DFT results

r2SCAN+D3(BJ)-ATM run on triclinic CaGe2O5, Na_Ge center (site 1 of 3), 1 in 8 finished: substitution energy E_sub = 6.71 eV